Simulation summary

When AgTe₃ in R3m, No. 160 is calculated with AM05, the ΔEf is 0.1 eV per atom.
When RuCoPtNi in Pmmm is calculated with SevenNet-0 (machine-learned potential), the ΔEf is 0.0 eV per atom.
We ran DFT (PBE) on PdCuIn₄ in I422, No. 97 and found that its ΔEf is -0.2 eV per atom.
We ran DFT (PBE) on Zr₄GeAlC₂ in P-6m2, No. 187 and found that its ΔEf is -0.8 eV per atom.
We ran PBE+U on MnCo₃Cr₈O₁₆ in P-4m2, No. 115 and found that its ΔEf is -2.2 eV per atom.
When a freestanding sheet of CdI₂ is calculated with DFT (PBE), the ΔEf is -0.8 eV per atom.
When Sr₂ZrRuO₆ in C2/m, No. 12 is calculated with WC (remark: doubtful: it includes the strain energy of another functional's geometry), the ΔEf is -2.8 eV per atom.
We ran DFT (PBE) on Tm2NiSi3 in P6/mmm and found that its ΔEf is -0.8 eV per atom.
We ran PET-OMat-S (machine-learned potential) on AuPdCo₂Ge₄ in Pm, No. 6 and found that its ΔEf is -0.1 eV per atom.
We ran revTPSS on trigonal FePO₄ (remark: not the ground state; doubtful: it includes the strain energy of another functional's geometry) and found that its ΔEf is -1.8 eV per atom. In experiments on it, the formation enthalpy is -1267 kJ/mol (α, 298 K).
We ran DFT (PBE) on Li4AgF5 in I4/mmm (remark: doubtful: it includes the strain energy of another functional's geometry) and found that its ΔEf is -2.4 eV per atom.
We ran DFT (r2SCAN) on L12 Ni₃Fe (remark: doubtful: it includes the strain energy of another functional's geometry) and found that its ΔEf is -0.1 eV per atom.